Calculations on AlInZnS<sub>4</sub> (I-4, no. 82) with MS1 yield a ΔE<sub>f</sub> of -0.9 eV per atom.
With DFT (PBEsol), we obtain for InSc2Hf (P4/mmm) a ΔE<sub>f</sub> of -0.3 eV per atom.